Calculated properties

- InAlAs2 (P-3m1), (10-10) surface, 10.0 Å film: DFT (LDA) density of states within about 0.2 eV of the Fermi energy 0.478 states/eV per atom
- In2AlNSb2 (100) surface (I-4m2), 4.1 Å thick film: DFT-PBEsol density of states within about 0.2 eV of the Fermi energy 0.146 states/eV per atom
- FePtNi (P3m1): DFT (LDA) density of states within about 0.2 eV of the Fermi energy 0.911 states/eV per atom, average Fermi velocity 3.863 10⁵ m/s, electron spin polarization in an energy window around E_F -58.36 %, largest local magnetic moment (spin contribution) 2.782 Bohr magnetons
- rutile CrO2 (100) surface, 11.1 Å thick film: DFT-PBE density of states within about 0.2 eV of the Fermi energy 0.361 states/eV per atom, electron spin polarization in an energy window around E_F 100 %, largest local magnetic moment (spin contribution) 2.231 Bohr magnetons
- FeNiS4 (P2/m): DFT (LDA) density of states within about 0.2 eV of the Fermi energy 0.558 states/eV per atom, Hill shear modulus 85.17 GPa, VRH Young's modulus 216.8 GPa, VRH Poisson's ratio 0.273, polycrystalline longitudinal sound velocity 7.388 km s⁻¹, isotropic aggregate V_S 4.130 km s⁻¹
- Ni2Si (Pnma), (100) surface, 9.8 Å film: DFT-PBE density of states within about 0.2 eV of the Fermi energy 0.487 states/eV per atom
- WReS4 (Cm): optB88-vdW density of states within about 0.2 eV of the Fermi energy 0.485 states/eV per atom
- half-Heusler LuPtBi (F-43m): DFT-PBE density of states within about 0.2 eV of the Fermi energy 0.077 states/eV per atom
- Co2NiSi6 (P-3m1), (11-20) surface, 7.5 Å film: DFT-PBE density of states within about 0.2 eV of the Fermi energy 0.526 states/eV per atom
- YTiGe (100) surface (P4/nmm), 10.0 Å thick film: DFT (LDA) density of states within about 0.2 eV of the Fermi energy 1.276 states/eV per atom
- Ta2C, film, in (10-10) orientation,, film thickness ~11 Å: rev-vdW-DF2 density of states within about 0.2 eV of the Fermi energy 0.690 states/eV per atom
- C49 HfSi2 (Cmcm): DFT-PBE density of states within about 0.2 eV of the Fermi energy 0.220 states/eV per atom
- Hf2TaC3 (I4/mmm), (001) surface, 20.4 Å film: DFT-PBEsol density of states within about 0.2 eV of the Fermi energy 0.205 states/eV per atom
- NbS2 (P63/mmc), sheet, 1 layer: DFT (LDA) density of states within about 0.2 eV of the Fermi energy 0.853 states/eV per atom
- orthorhombic MnP (Pnma), (001) surface, 5.8 Å film: DFT (LDA) density of states within about 0.2 eV of the Fermi energy 0.865 states/eV per atom, electron spin polarization in an energy window around E_F -24.64 %, largest local magnetic moment (spin contribution) 2.222 Bohr magnetons
- Zr2AlC MAX phase (P6_3/mmc): DFT-PBEsol density of states within about 0.2 eV of the Fermi energy 0.338 states/eV per atom